Calculated properties

Task: estimate the PBEsol on HSE06 geometries result for the Ca–N complex (Ca_{Y}–N_{O}) in C-type yttria (charge +2, spin 1, on the Y site with 6 O at a mean 2.28 Å, about C1 symmetry, nucleus: Ca with 5 O at 2.22 to 2.39 Å and 1 N at 2.45 Å, part of the defect, 2.45 Å from the atom with the most spin) (remark: the isotropic part lacks core polarization).
Answer: ⁴³Ca Fermi-contact hyperfine constant 1.28 MHz and anisotropic ⁴³Ca hyperfine constant b (A∥ = a + 2b) -0.82 MHz

Task: estimate the r2SCAN on HSE06 geometries result for the Ca–H complex (Ca_{Ga}–H_{i}) in wurtzite gallium(III) nitride (P63mc, no. 186) (charge +1, spin 1/2, about C1 symmetry, nucleus: Ca with 4 N at 2.20 to 2.28 Å, part of the defect, 2.28 Å from the atom with the most spin) (remark: the isotropic part lacks core polarization).
Answer: ⁴³Ca Fermi-contact hyperfine constant -6.58 MHz and anisotropic ⁴³Ca hyperfine constant b (A∥ = a + 2b) -3.98 MHz